Computed values

- (V_O + H) near the interface of amorphous SiO2 with overlying orthorhombic Hf0.5Zr0.5O2(100), 5.9 Å into the orthorhombic Hf0.5Zr0.5O2 from interface 1: hybrid DFT (HSE06) (remark: one site in one model; this method missed its lab check) trap level Et(+1/-1) referenced to EV of orthorhombic Hf0.5Zr0.5O2 4.87 eV
- amorphous InGaZnO_x (In/Ga/Zn molar ratio 2/3/1), O atom (bonded to 3 Ga; 1.86 Å from the defect) at an O vacancy holding two H (charge +2; as one H on metal and a hydroxyl; the missing O was bonded to 1 In and 2 Ga; nearest metals Ga at 1.9 Å, In at 1.9 Å, Ga at 3.1 Å, Ga at 3.2 Å and Ga at 3.6 Å): HSE06 on r2SCAN geometries (remark: such values missed their lab check; a learned potential made the glass; includes a lasting rearrangement of the glass; the sign means little, as η is near 1) ¹⁷O quadrupolar coupling constant C_Q 2.94 MHz